{"formula": "ordered AgHg2In0.5Ga0.5Se4", "sg": "No. 6", "xc": "PBEsol", "energy relative to the composition-weighted average of AgHg2InSe4 and AgHg2GaSe4 in their Ama2 forms [meV atom⁻¹]": 2.558}